First-principles data

Formula  Symmetry  Case  Method  Remark  Result
ordered Hg<sub>0.25</sub>Cd<sub>0.75</sub>Te  P-4m2  electron carriers  r²SCAN + SOC  The undoped crystal's own electrons and holes change the coefficient by 10 μV/K or more up to 10¹⁸ per cm³ at 900 K, and the second set's often at heavier doping and lower temperature too. Those values hang on the gap, and on giving electrons and holes the same relaxation time. r2SCAN usually makes a gap too narrow. HSE06 gives these bands a gap of 0.84 eV  thermopower S with 1e+18 carriers/cm³ at 900 K -246 μV/K; thermopower S with 1e+19 carriers/cm³ at 900 K -138 μV/K
Cu2 Mg1 Si1 Te4  I-42m  300 K  r²SCAN+rVV10  -  upper cut-off frequency enclosing 50% of the integrated spectral thermal conductivity κ(ω) 30 cm-1; upper cut-off frequency enclosing 90% of the integrated spectral thermal conductivity κ(ω) 72 cm-1
Ho1 K1 Mo2 O8  Pbcn  -  r²SCAN  -  average vibrational frequency of the potassium atoms 115 cm-1; average vibrational frequency of the holmium atoms 128 cm-1; average vibrational frequency of the molybdenum atoms 286 cm-1; average vibrational frequency of the oxygen atoms 444 cm-1
Ba1 Ir1 O3  C2/c  -  r²SCAN  -  first-neighbor distance r(Ir–O) 2.00 angstrom; first-neighbor distance r(Ba–O) 2.63 angstrom
YPt2Sn  P63/mmc  -  PBEsol + SOC  -  Eliashberg coupling constant λ 0.32; percentage of the electron-phonon coupling constant λ from the three lowest branches 16 %; superconducting T<sub>c</sub> 0.00 K; superconducting Tc from anisotropic theory 0.00 K; electronic heat capacity coefficient renormalised by electron-phonon coupling 5.9 mJ/(K² mol of formula units); DOS at E<sub>F</sub> summed over both spin channels 0.48 per eV per atom
LiHC<sub>2</sub>O<sub>2</sub>  P-1  p-type conduction  r²SCAN + SOC  -  thermopower S with 1e+18 carriers/cm³ at 300 K 766 μV/K; thermopower S with 1e+19 carriers/cm³ at 300 K 568 μV/K; thermopower S with 1e+20 carriers/cm³ at 300 K 371 μV/K; thermopower S with 1e+21 carriers/cm³ at 300 K 185 μV/K
Ba5 O15 Ta4  P-3m1  -  r²SCAN  -  isochoric specific heat capacity (298 K) 0.292 kJ/(kg K)
H3 Li1 O6 Se2  Pc  -  r²SCAN  -  first-neighbor distance r(H–O) 0.99 angstrom; first-neighbor distance r(Se–O) 1.65 angstrom; first-neighbor distance r(Li–O) 2.08 angstrom
Na3AlP2  Ibam  electrons  HSE06 + SOC  -  (S²σ/τ)_max at T = 300 K 8.2 ×10¹⁰ W/(m K² s); (S²σ/τ)_max at T = 600 K 26 ×10¹⁰ W/(m K² s); (S²σ/τ)_max at T = 900 K 48 ×10¹⁰ W/(m K² s)
Sr2Cu(HSeO3)2(SeO3)2  P-1  at 300 K  r²SCAN  -  upper cut-off frequency enclosing 50% of the integrated spectral thermal conductivity κ(ω) 37 cm-1; upper cut-off frequency enclosing 90% of the integrated spectral thermal conductivity κ(ω) 146 cm-1
B1 Na1 O3 Sr1  P2<sub>1</sub>/c  -  r²SCAN  -  strongest infrared line wavenumber 1260 cm-1; maximum IR mode intensity 960 km/mol; sum of infrared (IR) band intensities 3074 km/mol; largest ω<sub>LO</sub> among the polar modes 1365 cm-1
Li1 O3 Ta1  Cmcm  -  r²SCAN  has imaginary modes; without LO-TO splitting  highest phonon wavenumber at q = 0 (without LO–TO splitting) 940 cm-1
CaTiSi2O7  C2  electrons  r²SCAN + SOC  The electrons are so heavy that they may hop rather than move in bands, which the calculation assumes  thermopower S with 1e+18 carriers/cm³ at 900 K -901 μV/K; thermopower S with 1e+19 carriers/cm³ at 900 K -703 μV/K; thermopower S with 1e+20 carriers/cm³ at 900 K -505 μV/K; thermopower S with 1e+21 carriers/cm³ at 900 K -308 μV/K
Na2UBr6  P-3m1  -  r²SCAN+U  -  1D u<sub>rms</sub>(Na) at 0 K 0.081 angstrom; 1D u<sub>rms</sub>(U) at 0 K 0.036 angstrom; 1D u<sub>rms</sub>(Br) at 0 K 0.058 angstrom
Ba3 O7 Ti2  Fmm2  -  r²SCAN  -  dν/dP of the highest-wavenumber mode 4.0 cm-1/GPa; Gruneisen parameter of the highest phonon mode 0.64; lowest Grüneisen parameter among modes from 50 cm-1 upward -7.19; B<sub>0</sub> 100 GPa
Ag1 As1 Sr1  P6<sub>3</sub>/mmc  300 K  r²SCAN  -  lattice thermal conductivity along the a axis within a single 100 nm grain 2.1 W/(m K); κ<sub>L</sub> along b in a single 100 nm grain 2.1 W/(m K); lattice thermal conductivity along the c axis within a single 100 nm grain 1.5 W/(m K)
Ni1 P1  Cmc2<sub>1</sub>  -  r²SCAN  -  temperature coefficient of resistivity at 300 K 0.38 % per K; ρ(77 K) 6.0 uOhm cm; 8 nm wire resistivity at 300 K along the best of three axes 37 uOhm cm; electronic mean free path λ at T = 300 K weighted by contribution to the current 5.1 nm; τ<sub>Drude</sub> (300 K) 14 fs; electronic part of the thermal conductivity at 300 K derived from the electrical resistivity via the W–F law 15 W/(m K)
Lu1 O2 Rb1  R-3m  300 K  r²SCAN  -  frequency ω at which the normalized cumulative κ<sub>L</sub> of 100 nm grains reaches 50% 95 cm-1; frequency ω at which the normalized cumulative κ<sub>L</sub> of 100 nm grains reaches 90% 166 cm-1
rock-salt HoBi  -  -  HSE  -  n<sub>i</sub>(300 K) 4.2e+20 cm^-3; n<sub>i</sub>(600 K) 4.3e+20 cm^-3; n<sub>i</sub>(900 K) 4.5e+20 cm^-3
In6 S2 Se3  R-3m  -  r²SCAN+rVV10  -  1D u<sub>rms</sub>(In) at 0 K 0.047 angstrom; 1D u<sub>rms</sub>(Se) at 0 K 0.046 angstrom; 1D u<sub>rms</sub>(S) at 0 K 0.060 angstrom
GaAlCr2O6  R3  at 600 K  r²SCAN+U  -  frequency ω at which the normalized cumulative κ<sub>L</sub> of 100 nm grains reaches 50% 120 cm-1; frequency ω at which the normalized cumulative κ<sub>L</sub> of 100 nm grains reaches 90% 317 cm-1
Be1 Mg1 Te2  Pmn2<sub>1</sub>  -  r²SCAN and r²SCAN+rVV10  -  static dielectric constant κ 8.1
Ir2 S3  R-3c  300 K  r²SCAN  -  upper cut-off frequency enclosing 50% of the integrated spectral thermal conductivity κ(ω) 83 cm-1; upper cut-off frequency enclosing 90% of the integrated spectral thermal conductivity κ(ω) 136 cm-1
ScAlO<sub>3</sub> perovskite  Pnma  p-type conduction  HSE06 + SOC  -  thermopower S with 1e+18 carriers/cm³ at 300 K 574 μV/K; thermopower S with 1e+19 carriers/cm³ at 300 K 377 μV/K; thermopower S with 1e+20 carriers/cm³ at 300 K 190 μV/K; thermopower S with 1e+21 carriers/cm³ at 300 K 66 μV/K
La2 O7 Si2  C2/m  electron carriers  r²SCAN + SOC  -  thermopower S with 1e+18 carriers/cm³ at 900 K -629 μV/K; thermopower S with 1e+19 carriers/cm³ at 900 K -432 μV/K; thermopower S with 1e+20 carriers/cm³ at 900 K -244 μV/K; thermopower S with 1e+21 carriers/cm³ at 900 K -106 μV/K
Gd3NbO7  C2221  at 300 K  r²SCAN  -  frequency ω at which the normalized cumulative κ<sub>L</sub> of 100 nm grains reaches 50% 64 cm-1; frequency ω at which the normalized cumulative κ<sub>L</sub> of 100 nm grains reaches 90% 294 cm-1
Ag1 Hf2  I4/mmm  -  r²SCAN  -  temperature coefficient of resistivity at 300 K 0.35 % per K; ρ(77 K) 3.6 uOhm cm; 8 nm wire resistivity at 300 K along the best of three axes 40 uOhm cm; electronic mean free path λ at T = 300 K weighted by contribution to the current 13 nm; τ<sub>Drude</sub> (300 K) 20 fs; electronic part of the thermal conductivity at 300 K derived from the electrical resistivity via the W–F law 40 W/(m K)
S2 Se1  C2  -  r²SCAN + SOC  -  intrinsic conductivity per unit relaxation time (σ/τ) at T = 900 K 0.00038 ×10¹⁸ per Ω m s
Ba3 O9 Sb2 Zn1  P6<sub>3</sub>/mmc  electron carriers  HSE06 + SOC  -  thermopower S with 1e+18 carriers/cm³ at 300 K -347 μV/K; thermopower S with 1e+19 carriers/cm³ at 300 K -162 μV/K; thermopower S with 1e+20 carriers/cm³ at 300 K -50 μV/K
Cd1 Cu2 Ge1 Se1 Te3  Cm  300 K  r²SCAN+rVV10  -  cubic anharmonic force as a percentage of the harmonic force at classical thermal displacements 22; percentage contribution of four-phonon processes to the scattering of heat-carrying phonons 15; percentage of κ<sub>lat</sub> carried by phonon coherences 2
Ba2 Se3 Zn1  Pnma  -  r²SCAN+rVV10  -  vibrational Helmholtz free energy at 50 K 20 meV/atom; vibrational Helmholtz free energy at 100 K 14 meV/atom; vibrational Helmholtz free energy at 200 K -13 meV/atom; vibrational Helmholtz free energy at 298 K -51 meV/atom; vibrational Helmholtz free energy at 600 K -213 meV/atom; vibrational Helmholtz free energy at 1000 K -487 meV/atom
Bi1 Mg3 Sb1  P2<sub>1</sub>/m  300 K  r²SCAN+rVV10  -  median speed of heat-carrying phonons along the highest-κ direction 1.4 km/s; median heat-carrier lifetime in the most thermally conductive direction 20 ps